Computed values

Task: estimate the r2SCAN meta-GGA result for YAuSi (yttrium gold silicide) (P63/mmc, no. 194).
Answer: lattice constant a 4.248 Å and lattice constant c 7.945 Å

Q: What does r2SCAN+rVV10 give for AlN in the flat-layer P6_3/mmc-type hexagonal structure (planarity imposed), with Mg on 25% and Ta on 12.5% of cation sites (on a wurtzite-phase (0001) template at -1% epitaxial strain, single quasirandom Al30Mg12Ta6N48 supercell) (remark: not checked against measurements)?
A: The lattice constant a is 3.185 Å and the lattice constant c is 4.518 Å.

Task: estimate the r2SCAN meta-GGA result for wurtzite GaN with Li on 2.08% of the cation sites and Ti on 4.17% of the cation sites (stress-free, one quasi-random Ga45Ti2LiN48 cell) (remark: not checked against measurements).
Answer: lattice constant a 3.191 Å and lattice constant c 5.182 Å

Q: What does DFT-LDA give for SrHfO3 perovskite (epitaxial (110) film, 0% in-plane biaxial strain, P-1 symmetry, axes apc ≤ bpc) (remark: not checked against measurements)?
A: The lattice constant a is 4.030 Å, the lattice constant b is 4.042 Å, the lattice constant c is 4.037 Å, the volume per formula unit is 65.75 Å³, the mean bond angle at the anions that join octahedra is 155.6 degrees and the largest deviation of a cell angle from 90° is 0.2 degrees.

Task: estimate the DFT-LDA result for w-Al0.75Sc0.25N:Y with Y at 16.7% of cation sites (relaxed lattice parameters and positions (zero stress), one Al28Sc12Y8N48 SQS, no configurational averaging) (remark: not checked against measurements).
Answer: lattice constant a 3.335 Å and lattice constant c 4.970 Å

Task: estimate the r2SCAN+rVV10 result for polar orthorhombic (Pca21) ZrO2 with Nb on 3.12% of the cation sites and N on 1.56% of the anion sites (stress-free, one quasi-random Zr31NbO63N cell) (remark: not checked against measurements).
Answer: lattice constant a 5.270 Å, lattice constant b 5.055 Å and lattice constant c 5.082 Å

Task: estimate the DFT (PBEsol) result for Pca2₁ ZrO2 with 6.25% In on cation sites, compensated by vacancies on 1.56% of O sites (film orientation (111), 0% biaxial strain, Zr30In2O63 simulation cell, one quasi-random structure) (remark: not checked against measurements).
Answer: lattice constant a 5.265 Å, lattice constant b 5.059 Å and lattice constant c 5.085 Å

Q: What does DFT (PBEsol) give for rutile-type TiO2 with 1 Ge substituted for Ti per 8 formula units ((101)-oriented film fully strained on IrO2, P-1 symmetry, axes of the ideal rutile cell) (remark: not checked against measurements)?
A: The lattice constant a is 4.627 Å, the lattice constant b is 4.472 Å, the lattice constant c is 2.944 Å, the volume per formula unit is 30.46 Å³ and the largest deviation of a cell angle from 90° is 0.3 degrees.